| Compound | Space group | Functional | Remark | Magnetic moment per atom [μB per atom] |
|---|---|---|---|---|
| NaAg₁₆Cu₇P₈S₃₂ | I4̄ | r2SCANh | - | 0.00 |
| CaNb2O6 | P21/c | DFT-r2SCAN | - | 0.00 |
| Sr₂GaN | Pnma | DFT-HSE06 | - | 0.00 |
| yttrium oxycarbonate (Y₂O₂(CO₃)) | Cmcm | DFT-r2SCAN | - | 0.00 |
| TiZn₃Ga₃ | R3̄m | DFT-r2SCAN | - | 0.00 |
| Zn₂NiTeO₆ | C2/c | r2SCAN+U | the magnetic order is undecided | 0.20 |
| CdHf(BO3)2 | R-3 | DFT-r2SCAN | - | 0.00 |
| YPaRh₂ | Fm3̄m | DFT-r2SCAN | - | 0.10 |
| NdH₂Cl | R3̄m | r2SCAN+rVV10 | 4f moments left out | 0.00 |
| Sr4MnTi3O12 | Im-3m | r2SCAN+U | - | 0.00 |
| CaY₃Mg₈ | P3m1 | DFT-r2SCAN | - | 0.00 |
| MoTe₇S₈O₃₂ | P1 | DFT-r2SCAN | the magnetic order is undecided | 0.04 |
| orpiment (arsenic(III) sulfide) | P2₁/c | r2SCAN+D4 | - | 0.00 |
| ScGa₃₁O₄₈ | R3 | B3LYP | - | 0.00 |
| MgRh3 | Pm-3m | DFT-r2SCAN | - | 0.00 |
| CsCl-type LaZn | Pm-3m | DFT-r2SCAN | - | 0.00 |
| Mg₂P₂Se₆ | C2/m | r2SCAN+rVV10 | - | 0.00 |
| Ca₃MgTe₄ | Cmmm | DFT-r2SCAN | - | 0.00 |
| Pd₆Au₂Al | P4₂/mnm | DFT-r2SCAN | - | 0.00 |
| La₂SiP | Cmcm | DFT-HSE06 | - | 0.00 |
| Ba₄Sb₄S₁₁ | Pnnm | r2SCAN+rVV10 | - | 0.00 |
| CsCuHfSe₃ | Cmcm | r2SCAN+rVV10 | - | 0.00 |
| dehydrated dioptase (copper metasilicate) | - | r2SCAN+U+rVV10 | - | 0.00 |
| GdTa3O9 | P21/m | r2SCAN+rVV10 | - | 0.00 |
| CsBeP | P4/nmm | DFT-r2SCAN | - | 0.00 |
| Cd₂SnGeAs₄ | I4̄ | r2SCAN+rVV10 | - | 0.00 |
| dysprosium aluminate (DyAlO₃) | Pnma | r2SCAN+rVV10 | 4f moments left out | 0.00 |
| sarcopside-type Ni3(PO4)2 | P21/c | r2SCAN+U | the magnetic order is undecided | 0.15 |
| GaSn₂Bi | I4̄2d | DFT-r2SCAN | - | 0.00 |
| Li₂SrRh | Pmmn | DFT-r2SCAN | - | 0.00 |
| GaTiTaO₆ | P4₂nm | DFT-r2SCAN | - | 0.00 |
| CaScNi | Cmcm | DFT-r2SCAN | - | 0.00 |